At the DFT (PBEsol) level, 4H-Ag(0001) surface in P63/mmc, #194 (film thickness 7.3 Å) shows a density of states within about 0.2 eV of the Fermi level of 0.297 states/eV per atom.